Simulation summary

r2SCAN+D3(BJ) run on CdZn7Te8 [P3m1], gallium substitutional on zinc (Ga_Zn) (site 5 of 7), 1 of 21 replaced (remark: doubtful) finished: net spin moment of the cell = 0.249 μB, largest spin moment on one atom = 0.062 μB
mBEEF run on AgMnInTe3 [P1], neutral tellurium interstitial (Te_i), periodic cell with 36 atoms finished: net spin moment of the cell = 0.000 μB, largest spin moment on one atom = 4.390 μB
r2SCAN run on chalcopyrite copper aluminum disulfide, titanium substitutional on aluminum (Ti_Al), 1 of 8 replaced finished: net spin moment of the cell = 1 μB, largest spin moment on one atom = 0.831 μB
rMS-RPBEl run on K4HClBr2 [P2/m], selenium substitutional on chlorine (Se_Cl), 1 of 4 replaced finished: net spin moment of the cell = 0.999 μB
r2SCAN+rVV10 run on MgCd4Se2Te3 [Cm], neutral cadmium vacancy defect (v_Cd) (next to 3 Se and 1 Te), periodic cell with 30 atoms (remark: doubtful: the moment doesn't fit the electron count, so bands are partly filled on this k-mesh) finished: net spin moment of the cell = 1.396 μB, largest spin moment on one atom = 0.260 μB
PBEsol run on VSe2 (vanadium diselenide), chlorine substitutional on selenium (Cl_Se) in a sheet, 1 of 24 replaced (remark: doubtful: the moment doesn't fit the electron count, so bands are partly filled on this k-mesh) finished: net spin moment of the cell = 10.68 μB, largest spin moment on one atom = 0.832 μB
r2SCAN run on Ba2TiSnO6 [Fm-3m], neutral hydrogen interstitial (H_i), periodic cell with 40 atoms finished: net spin moment of the cell = 1 μB, largest spin moment on one atom = 0.544 μB
PBEsol+U run on ZnTe (zinc telluride) [P6422], titanium substitutional on zinc (Ti_Zn), 1 of 12 replaced (remark: doubtful: the run may have ended in a false, metastable or unconverged electronic or spin state) finished: net spin moment of the cell = 0.192 μB, largest spin moment on one atom = 0.230 μB